Simulation summary

Within r2SCAN+U, MnBaO3 in P6_3cm, no. 185 is found to have a magnetic moment of 0.0 μB per atom. Within r2SCAN+SOC, holes in the valence band of AlSc2F9 in P-3m1, no. 164 is found to have a Seebeck coefficient at 600 K and a carrier concentration of 1e+18 cm⁻³ of 864 uV/K, a Seebeck coefficient at 600 K and a carrier concentration of 1e+19 cm⁻³ of 666 uV/K, a Seebeck coefficient at 600 K and a carrier concentration of 1e+20 cm⁻³ of 468 uV/K and a Seebeck coefficient at 600 K and a carrier concentration of 1e+21 cm⁻³ of 268 uV/K. Within r2SCAN+U, Li2VF6 in P42/mnm is found to have an average on-site harmonic force constant for lithium of 49 N/m, an average on-site harmonic force constant for vanadium of 561 N/m and an average on-site harmonic force constant for fluorine of 138 N/m. Within r2SCAN+rVV10, Cr2PtO8 in C2/m, no. 12 is found to have an average on-site harmonic force constant for platinum of 652 N/m, an average on-site harmonic force constant for chromium of 912 N/m and an average on-site harmonic force constant for oxygen of 290 N/m.